Simulation summary

Crystal; Symmetry; Theory; Tuned share of exact exchange at short range [%]; Spread of the Wannier function that it's tuned on [Å²]
alpha-Zn3P2; -; an optimally tuned hybrid (PBE-based); 23.9; 3.00
triclinic Zn2BeP2; P1; an optimally tuned hybrid (PBE-based); 24.8; 2.71
tetragonal Ga2BeSiAs4; I-4; an optimally tuned hybrid (PBE-based); 26.4; 3.55